DFT results

the reaction Ru(Me-amd)2* + O* → Ru(Me-amd)* + CH3NC(CH3)(O)NCH3* on Ru(10-11), Me-amd: N,N'-dimethylacetamidinate by r2SCAN+rVV10//rev-vdW-DF2 (remark: this method puts whole depositions too far uphill) -> surface reaction energy ΔE, each adsorbate in its own cell 1.21 eV